Computed values

Compound	Space group	Case	Method	Result
BaNi2Si	P63/mmc	-	PBEsol	C<sub>33</sub> 120.5 GPa; C<sub>44</sub> 12.31 GPa; VRH Poisson's ratio 0.335; polycrystalline longitudinal sound velocity 4.429 km s⁻¹; transverse wave speed c<sub>T</sub> in a polycrystalline solid 2.207 km s⁻¹; Debye characteristic temperature from elastic data 275.4 K
BeCP<sub>2</sub>	I-42d, No. 122	-	PBEsol	C<sub>33</sub> 169.2 GPa; C<sub>44</sub> 16.97 GPa; VRH Poisson's ratio 0.323; polycrystalline longitudinal sound velocity 6.033 km s⁻¹; transverse wave speed c<sub>T</sub> in a polycrystalline solid 3.086 km s⁻¹; Debye characteristic temperature from elastic data 386.8 K
Li<sub>3</sub>WO<sub>3</sub>H<sub>3</sub>	R3, No. 146	-	vdW-DF	C<sub>33</sub> 68.32 GPa; C<sub>44</sub> 11.10 GPa; VRH Poisson's ratio 0.317; polycrystalline longitudinal sound velocity 4.149 km s⁻¹; transverse wave speed c<sub>T</sub> in a polycrystalline solid 2.146 km s⁻¹; Debye characteristic temperature from elastic data 324.6 K
ZrNbGaC	P-6m2, No. 187	-	PBEsol	C<sub>33</sub> 259.7 GPa; C<sub>44</sub> 117.9 GPa; VRH Poisson's ratio 0.253; polycrystalline longitudinal sound velocity 6.403 km s⁻¹; transverse wave speed c<sub>T</sub> in a polycrystalline solid 3.683 km s⁻¹; Debye characteristic temperature from elastic data 491.4 K
Mg2La2Sb2P	I4/mmm	-	HSE06	C<sub>33</sub> 117.2 GPa; C<sub>44</sub> 26.92 GPa; VRH Poisson's ratio 0.231; polycrystalline longitudinal sound velocity 4.578 km s⁻¹; transverse wave speed c<sub>T</sub> in a polycrystalline solid 2.706 km s⁻¹; Debye characteristic temperature from elastic data 294.9 K
NbW<sub>2</sub>MoS<sub>8</sub>	P3m1, No. 156	-	rVV10	C<sub>33</sub> 59.21 GPa; C<sub>44</sub> 11.72 GPa; VRH Poisson's ratio 0.257
BaLa5S8	I-4	-	PBEsol	C<sub>33</sub> 143.4 GPa; C<sub>44</sub> 36.39 GPa; VRH Poisson's ratio 0.285; polycrystalline longitudinal sound velocity 4.847 km s⁻¹; transverse wave speed c<sub>T</sub> in a polycrystalline solid 2.658 km s⁻¹; Debye characteristic temperature from elastic data 307.8 K
YAg<sub>2</sub>Ga<sub>2</sub>	I4/mmm, No. 139	on the lattice of YAg2Si2	r2SCAN	C<sub>33</sub> 159.9 GPa; C<sub>44</sub> 48.87 GPa; VRH Poisson's ratio 0.382
AuGaS<sub>2</sub>	P4<sub>2</sub>/m, No. 84	on the lattice of AuAlS2	r2SCAN	C<sub>33</sub> 70.36 GPa; C<sub>44</sub> 6.88 GPa; VRH Poisson's ratio 0.279; polycrystalline longitudinal sound velocity 2.221 km s⁻¹; transverse wave speed c<sub>T</sub> in a polycrystalline solid 1.229 km s⁻¹; Debye characteristic temperature from elastic data 136.3 K
Y<sub>2</sub>CoIn<sub>8</sub>	P4/mmm, No. 123	-	PBEsol	C<sub>33</sub> 120.6 GPa; C<sub>44</sub> 32.28 GPa; VRH Poisson's ratio 0.282; polycrystalline longitudinal sound velocity 3.900 km s⁻¹; transverse wave speed c<sub>T</sub> in a polycrystalline solid 2.148 km s⁻¹; Debye characteristic temperature from elastic data 253.3 K
Sr2NiAg	P63/mmc	-	r2SCAN	C<sub>33</sub> 29.92 GPa; C<sub>44</sub> 5.44 GPa; VRH Poisson's ratio 0.330; polycrystalline longitudinal sound velocity 2.935 km s⁻¹; transverse wave speed c<sub>T</sub> in a polycrystalline solid 1.480 km s⁻¹; Debye characteristic temperature from elastic data 154.1 K
BaAgIn<sub>6</sub>	P4/mmm, No. 123	-	PBEsol	C<sub>33</sub> 80.57 GPa; C<sub>44</sub> 23.86 GPa; VRH Poisson's ratio 0.306; polycrystalline longitudinal sound velocity 3.208 km s⁻¹; transverse wave speed c<sub>T</sub> in a polycrystalline solid 1.696 km s⁻¹; Debye characteristic temperature from elastic data 188.3 K
Ni<sub>5</sub>CdP	P4/mmm, No. 123	-	r2SCAN	C<sub>33</sub> 258.6 GPa; C<sub>44</sub> 72.79 GPa; VRH Poisson's ratio 0.332; polycrystalline longitudinal sound velocity 5.655 km s⁻¹; transverse wave speed c<sub>T</sub> in a polycrystalline solid 2.836 km s⁻¹; Debye characteristic temperature from elastic data 412.5 K
Nb<sub>8</sub>Ag	I4/mmm, No. 139	-	r2SCAN	C<sub>33</sub> 246.1 GPa; C<sub>44</sub> 41.89 GPa; VRH Poisson's ratio 0.397; polycrystalline longitudinal sound velocity 5.023 km s⁻¹; transverse wave speed c<sub>T</sub> in a polycrystalline solid 2.076 km s⁻¹; Debye characteristic temperature from elastic data 267.0 K
Ta<sub>4</sub>AlSn	I422, No. 97	-	HSE06	C<sub>33</sub> 305.3 GPa; C<sub>44</sub> 127.6 GPa; VRH Poisson's ratio 0.304; polycrystalline longitudinal sound velocity 4.784 km s⁻¹; transverse wave speed c<sub>T</sub> in a polycrystalline solid 2.538 km s⁻¹; Debye characteristic temperature from elastic data 321.3 K
CsKNaAs	P-3m1, No. 164	on the lattice of CsKNaP	PBEsol	C<sub>33</sub> 13.71 GPa; C<sub>44</sub> 10.72 GPa; VRH Poisson's ratio 0.241; polycrystalline longitudinal sound velocity 2.940 km s⁻¹; transverse wave speed c<sub>T</sub> in a polycrystalline solid 1.717 km s⁻¹; Debye characteristic temperature from elastic data 175.2 K
HgB<sub>2</sub>C<sub>8</sub>N<sub>8</sub>	P-3m1, No. 164	on the lattice of ZnB2C8N8	r²SCAN+D3(BJ)	C<sub>33</sub> 54.24 GPa; C<sub>44</sub> 9.80 GPa; VRH Poisson's ratio 0.419
LaAu<sub>2</sub>Cu<sub>2</sub>	I4/mmm, No. 139	-	PBEsol	C<sub>33</sub> 140.6 GPa; C<sub>44</sub> 7.14 GPa; VRH Poisson's ratio 0.448; polycrystalline longitudinal sound velocity 3.271 km s⁻¹; transverse wave speed c<sub>T</sub> in a polycrystalline solid 1.007 km s⁻¹; Debye characteristic temperature from elastic data 127.6 K
Sc<sub>2</sub>In<sub>2</sub>GaN<sub>5</sub>	R-3m, No. 166	-	r2SCAN	C<sub>33</sub> 402.5 GPa; C<sub>44</sub> 91.29 GPa; VRH Poisson's ratio 0.283; polycrystalline longitudinal sound velocity 7.186 km s⁻¹; transverse wave speed c<sub>T</sub> in a polycrystalline solid 3.951 km s⁻¹; Debye characteristic temperature from elastic data 581.5 K
BePbN<sub>2</sub>	I-42d, No. 122	on the lattice of BeGeN2	HSE06	C<sub>33</sub> 448.0 GPa; C<sub>44</sub> 152.7 GPa; VRH Poisson's ratio 0.393; polycrystalline longitudinal sound velocity 6.701 km s⁻¹; transverse wave speed c<sub>T</sub> in a polycrystalline solid 2.815 km s⁻¹; Debye characteristic temperature from elastic data 453.6 K
Y<sub>5</sub>N	R-3m, No. 166	-	PBEsol	C<sub>33</sub> 114.9 GPa; C<sub>44</sub> 15.43 GPa; VRH Poisson's ratio 0.286; polycrystalline longitudinal sound velocity 4.327 km s⁻¹; transverse wave speed c<sub>T</sub> in a polycrystalline solid 2.367 km s⁻¹; Debye characteristic temperature from elastic data 266.8 K
Y<sub>4</sub>Pd<sub>2</sub>ZnGa	R-3m, No. 166	-	r2SCAN	C<sub>33</sub> 124.9 GPa; C<sub>44</sub> 28.33 GPa; VRH Poisson's ratio 0.334; polycrystalline longitudinal sound velocity 4.300 km s⁻¹; transverse wave speed c<sub>T</sub> in a polycrystalline solid 2.149 km s⁻¹; Debye characteristic temperature from elastic data 255.6 K
CdGa<sub>2</sub>O<sub>4</sub>	P-42m, No. 111	-	r2SCAN	C<sub>33</sub> 161.6 GPa; C<sub>44</sub> 29.63 GPa; VRH Poisson's ratio 0.362
As<sub>2</sub>STe<sub>2</sub>	R-3m, No. 166	-	rev-vdW-DF2	C<sub>33</sub> 38.04 GPa; C<sub>44</sub> 17.74 GPa; VRH Poisson's ratio 0.232
Mg<sub>5</sub>ZnS<sub>4</sub>Te<sub>2</sub>	P3m1, No. 156	-	PBEsol	C<sub>33</sub> 77.59 GPa; C<sub>44</sub> 9.90 GPa; VRH Poisson's ratio 0.373; polycrystalline longitudinal sound velocity 4.662 km s⁻¹; transverse wave speed c<sub>T</sub> in a polycrystalline solid 2.099 km s⁻¹; Debye characteristic temperature from elastic data 240.6 K
Nb3Mn5Co3Al	P3m1	-	r2SCAN	C<sub>33</sub> 388.7 GPa; C<sub>44</sub> 79.00 GPa; VRH Poisson's ratio 0.337; polycrystalline longitudinal sound velocity 6.672 km s⁻¹; transverse wave speed c<sub>T</sub> in a polycrystalline solid 3.309 km s⁻¹; Debye characteristic temperature from elastic data 477.6 K
LiIn<sub>2</sub>BiSe<sub>2</sub>	I-4m2, No. 119	-	r2SCAN	C<sub>33</sub> 35.47 GPa; C<sub>44</sub> 20.04 GPa; VRH Poisson's ratio 0.303; polycrystalline longitudinal sound velocity 3.114 km s⁻¹; transverse wave speed c<sub>T</sub> in a polycrystalline solid 1.656 km s⁻¹; Debye characteristic temperature from elastic data 177.2 K
LuZr4TiGe4	P4/m	-	r2SCAN	C<sub>33</sub> 195.9 GPa; C<sub>44</sub> 95.83 GPa; VRH Poisson's ratio 0.236; polycrystalline longitudinal sound velocity 5.463 km s⁻¹; transverse wave speed c<sub>T</sub> in a polycrystalline solid 3.210 km s⁻¹; Debye characteristic temperature from elastic data 394.5 K
LaPd<sub>3</sub>Ni<sub>2</sub>	P6/mmm, No. 191	-	r2SCAN	C<sub>33</sub> 243.2 GPa; C<sub>44</sub> 60.49 GPa; VRH Poisson's ratio 0.331; polycrystalline longitudinal sound velocity 4.800 km s⁻¹; transverse wave speed c<sub>T</sub> in a polycrystalline solid 2.414 km s⁻¹; Debye characteristic temperature from elastic data 315.3 K
CaHF	P4/nmm	-	PBEsol	C<sub>33</sub> 121.5 GPa; C<sub>44</sub> 32.41 GPa; VRH Poisson's ratio 0.253; polycrystalline longitudinal sound velocity 6.697 km s⁻¹; transverse wave speed c<sub>T</sub> in a polycrystalline solid 3.852 km s⁻¹; Debye characteristic temperature from elastic data 539.4 K
CaAl<sub>2</sub>As<sub>2</sub>	P6<sub>3</sub>/mmc, No. 194	on the lattice of CaTl2As2	r2SCAN	C<sub>33</sub> 68.44 GPa; C<sub>44</sub> 24.76 GPa; VRH Poisson's ratio 0.072; polycrystalline longitudinal sound velocity 4.626 km s⁻¹; transverse wave speed c<sub>T</sub> in a polycrystalline solid 3.142 km s⁻¹; Debye characteristic temperature from elastic data 333.9 K
LaAgF<sub>4</sub>	P4/mmm, No. 123	-	r2SCAN	C<sub>33</sub> 91.62 GPa; C<sub>44</sub> 15.11 GPa; VRH Poisson's ratio 0.352; polycrystalline longitudinal sound velocity 4.348 km s⁻¹; transverse wave speed c<sub>T</sub> in a polycrystalline solid 2.078 km s⁻¹; Debye characteristic temperature from elastic data 276.9 K